DFT results

Compound; Case; Method; Remark; Transition level below conduction band (+2/0) [eV]; Transition level above valence band (+2/0) [eV]
self-trapped holes (a peroxide at charge +2) in amorphous InGaZnO4 of low density (5.24 g/cm³); on atoms within a few Å of an O site at the top of the valence band, originally bonded to In at 2.06 Å, In at 2.08 Å, In at 2.09 Å; DD-PBE0; "a learned potential made the glass; not checked against measurements, and a related check on crystals missed; one site in one model; includes a lasting rearrangement of the glass"; 2.17; 1.44